{"compound": "(K, Ta) co-doped Ruddlesden-Popper Sr4Ti3O10 (2 K on Sr sites and 2 Ta on Ti sites per 2 formula units)", "system": "lowest arrangement found, stress-free, space group C2, the ideal Ruddlesden-Popper cell's axes a ≤ b", "method": "PBEsol on r2SCAN+rVV10 geometries", "remark": "not checked against measurements; the Ruddlesden-Popper cell can't hold tilts that may lower it", "mean Born dynamical charge of potassium in the a direction [e]": 1.11, "average Born dynamical charge of K along b [e]": 1.11, "average dynamical effective charge of potassium in the c direction [e]": 1.51, "mean Born dynamical charge of strontium in the a direction [e]": 2.50, "average Born dynamical charge of Sr along b [e]": 2.50, "average dynamical effective charge of strontium in the c direction [e]": 2.55}
{"compound": "perovskite-phase KNbO3", "system": "(110) film at -2% biaxial strain, space group Amm2, pseudocubic axes a ≤ b", "method": "PBEsol on r2SCAN+rVV10 geometries", "remark": "not checked against measurements", "mean Born dynamical charge of potassium in the a direction [e]": 1.17, "average Born dynamical charge of K along b [e]": 1.17, "average dynamical effective charge of potassium in the c direction [e]": 1.15, "mean Born dynamical charge of niobium in the a direction [e]": 7.72, "average Born dynamical charge of Nb along b [e]": 7.72, "average dynamical effective charge of niobium in the c direction [e]": 8.96}